DFT results

crystal	case	theory	remark	solution energy (taking up rock-salt SrO and giving off rock-salt MgO) [eV per Sr]
substrate-free film of 7 cation planes cut parallel to (100) from a halite-type MgO crystal (Fm-3m)	bare 3×3 supercell of 79 Å² with 1 Sr substituting for Mg, dopants in the surface cation layer	one-shot HSE06 on r²SCAN+rVV10 orbitals and geometries	not checked against measurements	0.199